Computed values

[DFT (PBE)] HgAgF8 (space group P-1, triclinic): formation energy from the elements = -0.86 eV per atom
[DFT (PBE)] KMgCoH6 (space group C2/m): formation energy from the elements = -0.20 eV per atom
[DFT (PBE)] Ag3PO4 (space group P-43n): formation energy from the elements = -1.04 eV per atom; vs observed: formation enthalpy = -1005 kJ/mol, or -1.302 eV/atom (298 K)
[rVV10] YPI (space group P2_1/c, monoclinic): formation energy from the elements = -1.22 eV per atom
[r2SCAN meta-GGA] MnZn3S4 (space group P3m1, trigonal): formation energy from the elements = -1.01 eV per atom
[r2SCAN meta-GGA] Bi6O11 (space group C2, monoclinic), spin polarization neglected: formation energy from the elements = -1.08 eV per atom
[r2SCAN meta-GGA] Cd3CuLa4 (space group P4/mmm, tetragonal): formation energy from the elements = -0.30 eV per atom
[r2SCAN+U] Cr2V7O10 (space group P-1): formation energy from the elements = -2.17 eV per atom